Simulation summary

Cu/W(2 ML)/Ta(110) (single adatom, pseudomorphic film) by RPBE (remark: the same calculation in r2SCAN+rVV10 missed its lab check on metal adatoms; the added element's arrangement is assumed) => adatom adsorption energy, E_ads = E(slab+atom) − E(slab) − E(atom) -3.028 eV
gaseous pyridine by ωB97M-V//ωB97X-D3(BJ) => vertical ionization potential 9.67 eV, IP_ad 9.12 eV
Si (Fd-3m) doped with 0.781 at.% substitutional Sb (3.9×10²⁰ cm⁻³), periodic array of neutral dopants, at the undoped r2SCAN lattice, no spin-orbit coupling by r²SCAN (remark: not checked against measurements) => EF relative to the CB edge (undoped host, rigid bands, equal number of added electrons) 0.163 eV, N(EF) of the undoped host with rigid bands filled to the same electron concentration 4.4e+21 per eV per cm³
monoclinic HfO2 (P21/c), Sr on Hf's site, net spin 0 μB at charge 0 and 1 μB at charge -1, in a metastable form at charge -1 by DD-r²SCAN (remark: one charge is never the lowest (negative U)) => charge-state transition level (-1/0) referenced to the VBM 1.97 eV, charge-state transition level (-1/0) under the CBM 4.61 eV
gas-phase reaction SiOBr⁻ → SiO + Br⁻ by ωB97M-V//ωB97X-D3(BJ) (remark: not checked against measurements) => dissociation energy (T = 0 K) 1.14 eV
the gas-phase dissociation MoCl5(SMe2)⁺ → MoCl4(SMe2)⁺ + Cl by ωB97M-V//ωB97X-D3(BJ) (remark: not checked against measurements; far from the other functionals; a ground state's spin is unsure) => dissociation energy (T = 0 K) 1.11 eV
F-43m SiGe containing 8.7×10²⁰ cm⁻³ of P_Si defects (3.7% of Si sites), ordered alloy, periodic array of neutral dopants, at the undoped r2SCAN lattice, no spin-orbit coupling by r²SCAN (remark: not checked against measurements) => ΔEV on doping (host-core aligned) -0.060 eV, band-unfolding weight of the VBM state 98 %, P-projected weight of the valence-band edge 1.5 %, doping-induced conduction band edge shift (aligned at the host cores) -0.057 eV, spectral weight PKm(k) of the conduction band edge state 97 %, atom-projected weight of P at the conduction band edge EC 3.8 %
a-Si3N4 with an areal density of 4.3 per nm² for NH2 and 4.3 per nm² for NH, reaction [C3H4F3S]* + MoCl5 → Cl* + [C3H4F3S]MoCl4 at a full inhibitor layer of CF3C2H4SH (bound by CF3C2H4SH + NH2* → C3H4SF3* + NH3; 3.4 per nm²), 1.16 nm² cell, gas at 10 Pa by transition-state theory on HSE06-D3(BJ)//r²SCAN+rVV10 (remark: not checked against measurements; an unconfirmed saddle; its edge-sharing tetrahedra may be unusually reactive; one patch of a glass that a learned potential made; the slab has a lower form; with estimated vibrations) => Arrhenius Ea of the reaction from the adsorbed state at 400 °C 1.31 eV, log10 of the forward rate constant from the adsorbed state (s⁻¹) at 400 °C 0.9, log10 of the rate constant of the reverse reaction in s⁻¹ at 400 °C -1.0, log10 of the reaction probability per surface collision at 400 °C -12.3